Simulation summary

bare TiN(100) versus amorphous SiO2 with 4.1 OH per nm², initial uptake of (2,4-dimethylpentadienyl)(ethylcyclopentadienyl)ruthenium after the inhibitor aniline (100 Pa; a layer with a one-molecule gap in each cell wherever it stays), P_prec = 10 Pa by transition-state theory on r2SCAN+rVV10 (no better than guessing on published processes) (remark: this method missed its lab check on sticking probabilities; first steps on ideal surfaces, not a film's selectivity; one patch of a glass that a learned potential made; the limits are for a further step that takes 1 s or no time; the slab has a lower form; this approach missed its lab check on selectivity; uptake on SiO2 is rough; uptake on TiN(100) is rough) => lower limit of log10 of the uptake rate on TiN(100) over that on SiO2 (150 °C) -48.5, upper limit of log10 of the uptake rate on TiN(100) over that on SiO2 (150 °C) -40.7